Within r2SCAN with HSE06 band edges, Cl<sub>O</sub> in scheelite ZrGeO<sub>4</sub> (at the defect's most favorable μ limit) is found to have a ΔE<sub>f</sub>(q = +1) with the Fermi energy at the VBM of -0.81 eV.
FeAl5 (I4/mcm) was studied in r2SCAN + spin-orbit coupling, where its magneto-crystalline anisotropy energy density K<sub>MCA</sub> equals 0.024 MJ/m³ and its magneto-crystalline anisotropy energy E<sub>MCA</sub> equals 0.014 meV per magnetic atom.
Y<sub>3</sub>O<sub>2</sub>(SeO<sub>3</sub>)<sub>2</sub>Cl (Pnma, orthorhombic) was studied in r2SCAN, where its RMS atomic displacement (Cl, a axis, 298 K) equals 0.110 angstrom, its square root of the b-axis mean-square displacement of Cl at 298 K equals 0.106 angstrom, its Cl c-axis RMS displacement at 298 K equals 0.105 angstrom, its RMS atomic displacement (O, a axis, 298 K) equals 0.105 angstrom, its square root of the b-axis mean-square displacement of O at 298 K equals 0.106 angstrom and its O c-axis RMS displacement at 298 K equals 0.103 angstrom.
Neutral Vac<sub>Zr</sub> in MoSi2-type Zr<sub>2</sub>Pd (I4/mmm, tetragonal) (Zr-rich) was studied in r2SCAN (remark: ends as Pd on Zr's site, 3.7 Å from a vacancy of Pd), where its defect formation energy equals 2.49 eV.
LaRhAuSn<sub>2</sub> (P4/nmm, tetragonal) was studied in r2SCAN, where its electric field gradient V<sub>zz</sub> at Au equals -10.6 ×10²¹ V/m², its η<sub>Q</sub>(Au) equals 0.00, its unsigned quadrupole coupling constant (QCC) of Au equals 140 MHz and its highest Au NQR frequency equals 70.1 MHz.
Rb<sub>2</sub>LiMnBr<sub>5</sub> (Cmc2<sub>1</sub>, orthorhombic) was studied in r2SCAN+U+rVV10, where its mean Mn spin magnetic moment including the spin polarization it induces equals 5 Bohr magnetons.
AcPdPt<sub>2</sub>Ga<sub>2</sub> (P-3m1, trigonal) was studied in r2SCAN, where its electric field gradient V<sub>zz</sub> at Pd equals 0.83 ×10²¹ V/m², its unsigned quadrupole coupling constant (QCC) of Pd equals 13.2 MHz and its highest Pd NQR frequency equals 3.95 MHz.
Ba<sub>8</sub>Sn<sub>2</sub>Sb (C2/m, monoclinic) was studied in r2SCAN, where its total magnetic moment per atom equals 0.00 μ_B/atom.
YIrZn (Pnma, orthorhombic) was studied in r2SCAN, where its electric field gradient V<sub>zz</sub> at Ir equals 15.4 ×10²¹ V/m², its η<sub>Q</sub>(Ir) equals 0.87, its unsigned quadrupole coupling constant (QCC) of Ir equals 304 MHz and its highest Ir NQR frequency equals 170 MHz.
TiV6Sn6 (P6/mmm) was studied in r2SCAN, where its modulus of the Ti atomic spin moment with SO coupling equals 0.66 Bohr magnetons and its total m<sub>s</sub> (with SOC) equals 0.40 μB per formula unit.
Within HSE06, the Cl<sub>O</sub>–Sr<sub>Zr</sub> pair in monoclinic ZrO<sub>2</sub> (P2<sub>1</sub>/c, monoclinic) (remark: the host may rearrange around Sr_Zr(0)) is found to have an E<sub>b</sub> for neutral pair from neutral constituents (positive = bound) of 4.13 eV.
Ti<sub>2</sub>VZn<sub>2</sub> (C2/m, monoclinic) was studied in r2SCAN + spin-orbit coupling, where its magneto-crystalline anisotropy energy density K<sub>MCA</sub> equals 0.013 MJ/m³ and its magneto-crystalline anisotropy energy E<sub>MCA</sub> equals 0.0060 meV per magnetic atom.